Computed values

hybrid DFT (HSE06) gives TiTaNbIr (F4̄3m) (-1.5% equibiaxial strain in (001)) a lowest optical phonon at the zone centre (negative if imaginary) of 159.0 cm⁻¹.
HSEsol+SOC gives CaYB4 (P6/mmm) a lowest optical phonon at the zone centre (negative if imaginary) of 188.0 cm⁻¹.
DFT (PBEsol) gives TiZr₃Nb₂N₆ (P6̄m2) a lowest optical phonon at the zone centre (negative if imaginary) of 76.02 cm⁻¹, a resistivity from phonons at 300 K (in the basal plane) of 69.13 μΩ cm, a resistivity from phonons at 300 K (along c) of 22.12 μΩ cm, an electron-phonon coupling constant λ of 0.499 and an electrons' mean free path at 300 K of 3.910 nm.
DFT (r2SCAN) predicts that pyrite-type PtP2 (Pa-3) has a lowest optical phonon at the zone centre (negative if imaginary) of 129.1 cm⁻¹, a mean lattice thermal conductivity at 300 K of 63.86 W/(m K) and a mean lattice thermal conductivity at 300 K with a single isotope of each element of 66.80 W/(m K). In experiments on it, the thermal conductivity is 0.26 W/(cm K) (polycrystal, 300 K, hot-pressed).